First-principles data

## clean GaAs(001)-c(4×4)β, reaction Bi(CH3)3(g) → Bi(CH3)2* + CH3* (dissociative adsorption) at the two atoms of one dimer (bare As and bare As), the dimer is the middle one of its block, 1.28 nm² cell
transition-state theory on RPBE//r2SCAN+rVV10 results
remark: r2SCAN+rVV10 missed its lab check on barriers
log10 of the reaction rate per free site in s⁻¹ from the gas at 1 Torr and 400 °C: -15.5
log10 of the reaction rate per free site in s⁻¹ from the gas at 1 Torr and 550 °C: -12.2
log10 of the reaction rate per free site in s⁻¹ from the gas at 1 Torr and 700 °C: -10.0

## GaN(10-10) with 2.0 × 10¹⁴ NH₂ cm⁻² replaced by F, starting from one NH₂ per top Ga and one H per top N, in-plane supercell area: 0.99 nm2
r2SCAN+rVV10 results
remark: from a provisional projection
⟨ICOHP⟩ of intact Ga–N back bonds, before modification, surface Ga sites taking up 1 added F: -5.46 eV
average Ga-N back-bond ICOHP after surface modification (unbroken bonds, surface Ga with 1 added F): -5.78 eV

## hydroxylated monoclinic ZrO₂(001), with 7.5 bridging OH per nm², after replacing 1.9 OH per nm² by Cl, in-plane supercell area: 1.07 nm2
HSE06//r2SCAN+rVV10 results
ΔE_vac vs. the unmodified surface (referenced to the potential deep in the slab): 0.65 eV

## silicon dioxide (P4₁2₁2), tetragonal α-cristobalite, [001] tension, other five stress components relaxed
DFT (PBEsol) results
remark: past the first instability in r2SCAN
true tensile stress at 5% strain: 2.09 GPa
true tensile stress at 7.5% strain: 3.17 GPa
true tensile stress at 10% strain: 4.31 GPa
true tensile stress at 12.5% strain: 5.67 GPa
true tensile stress at 13.8% strain: 6.75 GPa
true tensile stress at 14.4% strain: 7.40 GPa

## In substituting for Ta in amorphous Ta₄₀W₃₅Si₂₅, averaged over sites
PBEsol on r2SCAN geometries results
remark: not checked against measurements; a learned potential made the glass; only 2 sites gave a value
substitution energy relative to bulk In and bulk Ta: 1.83 eV

## LaCu₂Si₂ (I4/mmm)
r2SCAN + Boltzmann transport results
remark: this method missed its lab check
a-axis phonon-limited resistivity at 373 K: 17.0 μΩ·cm
phonon-limited electrical resistivity along c at 373 K: 15.9 μΩ·cm
ρ_ph,avg at 373 K (average over directions): 16.6 μΩ·cm

## vanadium disilicide (P6₂22), C40 structure, uniaxial tension along [0001], all other stress components relaxed
r2SCAN meta-GGA results
remark: run without spin, though a magnetic state lies lower at the highest stress
relative change in volume ΔV/V_0 under 15% tensile strain: 10.7 %
relative change in volume ΔV/V_0 under 17.5% tensile strain: 12.6 %
relative change in volume ΔV/V_0 under 20% tensile strain: 14.3 %
relative change in volume ΔV/V_0 under 22.5% tensile strain: 16.1 %
relative change in volume ΔV/V_0 under 25% tensile strain: 17.8 %

## amorphous In-Ga oxide (In:Ga = 3:1), O atom (bonded to 4 In; 3.46 Å from the defect) at an O vacancy holding one H (charge -1; as H on metal; the missing O was bonded to 4 In; nearest metals In at 1.7 Å, In at 2.3 Å, In at 2.4 Å, In at 2.7 Å and In at 3.2 Å)
r2SCAN meta-GGA results
remark: not checked against measurements; a learned potential made the glass; it may ionize in a larger cell; metals trap two of the electrons, and in HSE06 such forms are almost never as stable as charge +1; without the cell's charged background, about 0.2 eV higher per unit of positive charge; with the core hole its sign may differ
initial-state O 1s core-level binding energy shift relative to the O average in the defect-free film: 0.02 eV
initial-state oxygen 1s core-electron binding energy minus that of the same atom without the defect: -0.20 eV

## magnesia (Fm-3m), Ni incorporated on the Mg sublattice (NiMg), charge 0, spin 1, about Oh symmetry, nucleus: Mg with 6 O at 2.10 Å, 4.21 Å from the atom with the most spin, mean of 6 alike
DD-PBE0 on HSE06 geometries results
remark: the isotropic part lacks core polarization
A_iso(²⁵Mg): -0.75 MHz
anisotropic ²⁵Mg hyperfine coupling constant b (A∥ = a + 2b): -0.13 MHz

## a 4-atom Bi cluster on bare β-Si3N4(0001), lowest form found, unreacted with the surface
HSE06+D3(BJ)//r2SCAN+rVV10 results
remark: the same calculation in r2SCAN+rVV10 missed its lab check; the surface is metastable, as it has a lower form
average adatom–adatom binding energy per atom of the cluster, isolated-adatom reference (positive = attractive): 0.89 eV
binding energy per atom relative to free atoms (positive = bound): 3.93 eV
fragmentation energy into adsorbed clusters of 2 and 2 atoms: 0.87 eV

## LaF₃(0001), ligand transfer F* + GeCl4 → Cl* + GeFCl3, which hands Cl to a top La atom (originally bonded to 9 F), in-plane supercell area: 1.33 nm2
RPBE//r2SCAN+rVV10 results
remark: not checked against measurements; other bonds change too
adsorption energy of the reactant in the initial state, negative when bound: 0.64 eV
ΔE_r from isolated reactants to desorbed products: 0.16 eV
final-state energy before desorption, relative to the separated reactants: 0.54 eV
desorption energy of the gaseous reaction product: -0.39 eV

## GaEt3 adsorbed on Si(111), with one Cl on each top Si atom, not dissociated, surface concentration 0.87E14 cm-2
r2SCAN+rVV10 results
shortest nonbonded Ga···Cl distance between adsorbate Ga and surface Cl: 3.17 Å